Calculated properties

ZrHf3SeTe7 (Cm, monoclinic); r2SCAN+D3(BJ); E_form: -1.07 eV/atom
TiTa2C3 (P-3m1, trigonal), neutral vacancy on the Ta sublattice (site 2 of 2), vs. pure elements, 48 atoms/cell; r2SCAN+SOC (remark: doubtful: it includes the strain energy of another functional's geometry); formation enthalpy: 5.20 eV
Ru5Mo (Amm2, orthorhombic); r2SCAN; DOS within ~0.4 eV of EF: 0.839 states/eV per atom
Sr5Ca2 (C2/m), (001) surface, 9.1 Å film; rev-vdW-DF2; theoretical band gap Eg: 0.00 eV
TiCo2NiSi2 (Pmn21); LDA; DOS within ~0.4 eV of EF: 0.781 states/eV per atom
AgHfGe2(101) (P4/nmm, tetragonal), 3.6 Å thick layer; HSE06; electron work function: 4.48 eV
Pb3Zr5P (P6_3/mcm, hexagonal); r2SCAN; DOS within ~0.4 eV of EF: 0.517 states/eV per atom
Ir3MnLa2Si4 (C222, orthorhombic), Al substituting for Si (site 3 of 3), 1 out of 12; HSE06 (remark: doubtful); ΔE_sub: 0.71 eV
Ag2LaLiP2 (P-3m1, trigonal); r2SCAN (remark: doubtful: it includes the strain energy of another functional's geometry); E_form: -0.81 eV/atom
CoMnV6 (P4/mmm, tetragonal), neutral H interstitial defect, vs. pure elements, 32 atoms/cell; r2SCAN; formation enthalpy: 0.11 eV
MoWTi2C4(010) (C2/m, monoclinic), 7.6 Å thick layer; r2SCAN; surface formation energy: 3.22 J/m2
Al7NiTi4(001) (Immm, orthorhombic), 18.0 Å thick layer; PBEsol; DOS within ~0.2 eV of EF: 0.658 states/eV per atom
AgScSe2(001) (P2_12_12_1, orthorhombic), 19.6 Å thick layer; vdW-DF-cx (remark: doubtful: it includes the strain energy of another functional's geometry); surface formation energy: 0.68 J/m2
SnPdAg2 (P-6m2, hexagonal); PET-OMAD-S (machine-learned potential) (remark: without LO-TO splitting); highest-frequency Γ mode without LO–TO splitting: 186 1/cm
AlPtZr (P-62m, hexagonal); r2SCAN; mean atomic volume: 17.8 Å³/atom
SnZn4GeO8 (I-4m2, tetragonal), Al substituting for Zn, 1 out of 8; PET-OMat-S+D3(BJ) (machine-learned potential); ΔE_sub: -3.25 eV
CdCaCs2I6(10-10) (P-3m1, trigonal), 7.1 Å thick layer; LDA; EA: 3.11 eV
CuLa2Si2(010) (C2/m, monoclinic), 6.3 Å thick layer; r2SCAN; electron work function: 3.29 eV
Mo3W2Ta4(10-10) (P-3m1, trigonal), 11.7 Å thick layer; HSE06; theoretical band gap Eg: 0.00 eV
molybdenum dichloride dioxide, H substituting for O (site 2 of 2) in a sheet, 1 out of 8; r2SCAN+rVV10; ionisation energy: 6.49 eV
Ba3MgLa3Se8 (R-3m), neutral La vacancy, 30-atom cell; vdW-DF-cx; DOS within ~0.4 eV of EF: 0.112 states/eV per atom
Zn3Pd2Ti (P4mm, tetragonal); BEEF-vdW; total magnetic moment per atom: 0.10 Bohr magnetons per atom
Ge10Si3C3 (P3m1), neutral Si vacancy (next to 4 Ge), 48-atom cell; HSE06 (remark: doubtful: a label or description may not fit the structure that was computed); DOS within ~0.4 eV of EF: 0.143 states/eV per atom
Ni3Pt3Mo (P6_3/m, hexagonal), neutral vacancy on the Mo sublattice, periodic cell with 28 atoms; r2SCAN; DOS within ~0.4 eV of EF: 1.231 states/eV per atom